| Crystal | Symmetry | Functional | Mean density of states in a window of roughly ±0.2 eV centred on E_F [states/eV per atom] |
|---|---|---|---|
| ZrCuAl5 | P4/mmm | HSE | 0.423 |
| Nb5Hf | C2/m | HSE12s+SOC | 1.174 |